Computed values

r2SCAN+rVV10 gives a (001)-oriented surface of tetragonal In2GeSe (space group I-42d) (a half-occupied layer of In termination above GeSe) a theoretical gap at face of 0.22 eV.

r2SCAN+U predicts that a (11-1)-oriented surface of triclinic NiV2O6 (3 O termination above Ni) has a surface energy of 0.66 J/m².

r2SCAN with HSE06 band edges predicts that Ba on Rb's site in Rb2Ag4S3 (space group C2/m) (site 4i at 0.31 0 0.16, in the growth that favours it most) has a formation energy with Fermi level at valence band top (charge +1) of 0.17 eV and a formation energy with Fermi level at valence band top (charge 0) of 1.08 eV.

r²SCAN gives a (011)-oriented surface of orthorhombic CaV3Sb4 (space group Fmmm) (Sb termination above Sb and V) a surface energy of 0.91 J/m².

r²SCAN predicts that La2Si3O9 (space group P63/m) has an energy above hull of 43 meV/atom, a cohesive energy of 6.73 eV/atom and a density of 4.15 g/cm³.

r²SCAN predicts that Si migration by the interstitial mechanism in CaF2 (space group Fm-3m) (fluorite-type, charge +4) (remark: 8 of the search's elastic bands or relaxations gave no result, which could hide a lower path; r2SCAN's barrier changed by -0.53 eV from the smaller supercell to the larger, so it may not be converged in the cell's size; Not every hop of the path was converged in the final supercell; The lowest form's or the saddle's largest moves, in the smaller cell and then in HSE06, add up to over 0.8 Å, so HSE06's value is less sure) has a migration barrier (in all three dimensions) of 1.82 eV.

r2SCAN with HSE06 band edges gives boron replacing carbon in monoclinic Y4C7 (space group P21/c) (site 4e at 0.3 0.65 0.24, in the growth that favours it most) (remark: further charges may be stable) a formation energy with Fermi level at valence band top (charge +3) of 1.24 eV, a formation energy with Fermi level at valence band top (charge +2) of 1.47 eV, a formation energy with Fermi level at valence band top (charge +1) of 1.92 eV and a formation energy with Fermi level at valence band top (charge -1) of 1.30 eV.

HSE06 predicts that C on B's site next to C on B's site in BN (space group F-43m) (remark: some electrons of C_B–C_B(-4) may be the host's own; C_B–C_B(-4) may not be converged) has a transition level above valence band (0/-4) of 5.55 eV and a transition level below conduction band (0/-4) of 0.24 eV.